Simulation summary

AlTa3 in Cmcm, #63 / LDA / crystal density 14.23 g/cm^3 / E_compound − E_competing phases 40 meV per atom / density of states at the Fermi level 0.47 per eV per atom
AlTaO4 in C2/m / r2SCAN+rVV10 / crystal density 6.44 g/cm^3 / E_compound − E_competing phases 28 meV per atom / cohesive energy of the solid 7.15 eV atom⁻¹ [experiment: AlTaO4 (alumotantite, Pbcn): density 7.47 g/cm³]